Computed values

B2Be2CaFNaO6 [Cc, monoclinic] by r2SCAN => quadrupole coupling size (Ca) 3.09 MHz, highest NQR line (Ca) 0.658 MHz, field gradient Vzz (F) 7.74 ×10²¹ V/m², field gradient's asymmetry (F) 0.02
I6InRb2Ti [P-1, triclinic] by r2SCAN+U+rVV10 => quadrupole coupling size (In) 25.1 MHz, highest NQR line (In) 3.89 MHz, field gradient Vzz (Ti) 7.51 ×10²¹ V/m², field gradient's asymmetry (Ti) 0.17, quadrupole coupling size (Ti) 44.9 MHz, highest NQR line (Ti) 9.58 MHz
CaZnOS [P63mc] by r2SCAN => quadrupole coupling size (Zn) 18.0 MHz, highest NQR line (Zn) 5.41 MHz, field gradient Vzz (O) 5.05 ×10²¹ V/m², field gradient's asymmetry (O) 0.00, quadrupole coupling size (O) 3.13 MHz, highest NQR line (O) 0.938 MHz
MnNpRbS4 [P21/m, monoclinic] by r2SCAN+rVV10 => quadrupole coupling size (Mn) 41.4 MHz, highest NQR line (Mn) 11.7 MHz
Ba6BiBr3Sb2 [C2/m, monoclinic] by r2SCAN+rVV10 => quadrupole coupling size (Sb) 79.3 MHz, highest NQR line (Sb) 23.8 MHz
NaBaAgGeS4 [I-4] by r2SCAN => quadrupole coupling size (Ge) 6.57 MHz, highest NQR line (Ge) 1.10 MHz, field gradient Vzz (S) 13.5 ×10²¹ V/m², field gradient's asymmetry (S) 0.22, quadrupole coupling size (S) 22.7 MHz, highest NQR line (S) 11.5 MHz
BCsK2S3 [Pmmn, orthorhombic] by r2SCAN+rVV10 => quadrupole coupling size (K) 2.88 MHz, highest NQR line (K) 1.46 MHz, field gradient Vzz (B) 2.38 ×10²¹ V/m², field gradient's asymmetry (B) 0.08, quadrupole coupling size (B) 2.34 MHz, highest NQR line (B) 1.17 MHz
ZrPdCu2 [Cmcm] by r2SCAN => quadrupole coupling size (Pd) 330 MHz, highest NQR line (Pd) 98.8 MHz, field gradient Vzz (Cu) 0.91 ×10²¹ V/m², field gradient's asymmetry (Cu) 0.86, quadrupole coupling size (Cu) 4.85 MHz, highest NQR line (Cu) 2.71 MHz